DFT results

According to r2SCAN on HSE06 geometries, Si on Al's site next to Zr on Al's site in α-Al2O3 (space group R-3c) (charge +1, spin 1/2, about C1 symmetry, nucleus: Al with 6 O at 1.84 to 1.98 Å, 3.66 Å from the atom with the most spin) (remark: this charge is never the stable one; the isotropic part lacks core polarization) has an isotropic ²⁷Al hyperfine coupling a of 11.2 MHz and an axial ²⁷Al hyperfine coupling b (A∥ = a + 2b) of 0.75 MHz.
At the r2SCAN on HSE06 geometries level, a complex of a silicon dopant on an aluminum site and a scandium dopant on an aluminum site in wurtzite aluminum nitride (space group P6_3mc) (charge 0, spin 1/2, about C1 symmetry, nucleus: Al with 4 N at 1.86 to 1.91 Å, 5.29 Å from the atom with the most spin) (remark: the isotropic part lacks core polarization) shows an isotropic ²⁷Al hyperfine coupling a of 33.4 MHz and an axial ²⁷Al hyperfine coupling b (A∥ = a + 2b) of 1.57 MHz.
According to r2SCAN on HSE06 geometries, a complex of an oxygen vacancy and an aluminum dopant on a lanthanum site in A-type lanthanum oxide (charge -2, spin 1, on the O site with 4 La at a mean 2.39 Å, about C1 symmetry, nucleus: Al with 3 O at 1.83 to 1.86 Å, part of the defect, 3.91 Å from the atom with the most spin) (remark: the ground state is unsure; probably depends on the cell's size; the isotropic part lacks core polarization) has an isotropic ²⁷Al hyperfine coupling a of 2.38 MHz and an axial ²⁷Al hyperfine coupling b (A∥ = a + 2b) of -0.26 MHz.
At the r2SCAN on HSE06 geometries level, a complex of a scandium dopant on a silicon site and an aluminum dopant on a silicon site in 4H-silicon carbide (4H polytype, charge -1, spin 1/2, on the hexagonal site of Si and the quasi-cubic site of Si, about Cs symmetry, nucleus: Al with 4 C at 1.95 to 1.99 Å, part of the defect, 1.99 Å from the atom with the most spin) (remark: the isotropic part lacks core polarization) shows an isotropic ²⁷Al hyperfine coupling a of -24.0 MHz and an axial ²⁷Al hyperfine coupling b (A∥ = a + 2b) of 1.85 MHz.
At the r2SCAN on HSE06 geometries level, a complex of a gallium dopant on an indium site and an aluminum dopant on an indium site in bixbyite indium oxide (space group Ia-3) (charge +1, spin 1/2, on the In site with 6 O at a mean 2.18 Å and the In site with 6 O at a mean 2.19 Å, about C1 symmetry, nucleus: Al with 6 O at 1.91 to 2.05 Å, part of the defect, 1.96 Å from the atom with the most spin) (remark: the isotropic part lacks core polarization) shows an isotropic ²⁷Al hyperfine coupling a of -20.3 MHz and an axial ²⁷Al hyperfine coupling b (A∥ = a + 2b) of 0.80 MHz.
According to DD-PBE0 on HSE06 geometries, Al on Zr's site next to Cl on O's site in monoclinic ZrO2 (space group P21/c) (charge +1, spin 1/2, on the O site with 3 Zr at a mean 2.09 Å, about C1 symmetry, nucleus: Al with 5 O at 1.81 to 2.04 Å and 1 Cl at 2.31 Å, part of the defect, 3.16 Å from the atom with the most spin) (remark: this charge is never the stable one; the isotropic part lacks core polarization) has an isotropic ²⁷Al hyperfine coupling a of 1.02 MHz and an axial ²⁷Al hyperfine coupling b (A∥ = a + 2b) of 0.58 MHz.
At the r2SCAN on HSE06 geometries level, Al on Si's site next to La on Hf's site in HfSiO4 (space group I41/amd) (charge -1, spin 1/2, about C1 symmetry, nucleus: Al with 4 O at 1.69 to 1.75 Å, part of the defect, 1.75 Å from the atom with the most spin) (remark: the isotropic part lacks core polarization) shows an isotropic ²⁷Al hyperfine coupling a of -25.3 MHz and an axial ²⁷Al hyperfine coupling b (A∥ = a + 2b) of 0.85 MHz.
At the DD-PBE0 on HSE06 geometries level, a complex of an aluminum dopant on a silicon site and an aluminum dopant on a silicon site in disilicon dinitride oxide (space group Cmc2_1) (charge +1, spin 3/2, about C1 symmetry, nucleus: Al with 1 O at 1.67 Å and 3 N at 1.79 to 1.89 Å, part of the defect, 1.88 Å from the atom with the most spin) (remark: the isotropic part lacks core polarization) shows an isotropic ²⁷Al hyperfine coupling a of -16.4 MHz and an axial ²⁷Al hyperfine coupling b (A∥ = a + 2b) of 0.36 MHz.
According to PBEsol on HSE06 geometries, an aluminum-vacancy complex in diamond (carbon) (charge -1, spin 1, about D3d symmetry, nucleus: Al with 6 C at 2.02 Å, part of the defect, 2.02 Å from the atom with the most spin) (remark: the isotropic part lacks core polarization) has an isotropic ²⁷Al hyperfine coupling a of -36.2 MHz and an axial ²⁷Al hyperfine coupling b (A∥ = a + 2b) of 1.03 MHz.
At the DD-PBE0 on HSE06 geometries level, a complex of an yttrium dopant on a hafnium site and an aluminum dopant on a hafnium site in hafnium oxide (space group Pca2_1) (charge -1, spin 1/2, about C1 symmetry, nucleus: Al with 6 O at 1.90 to 2.04 Å, part of the defect, 1.9 Å from the atom with the most spin) (remark: this charge is never the stable one; the electron may be partly the host's own; the isotropic part lacks core polarization) shows an isotropic ²⁷Al hyperfine coupling a of -29.4 MHz and an axial ²⁷Al hyperfine coupling b (A∥ = a + 2b) of 0.91 MHz.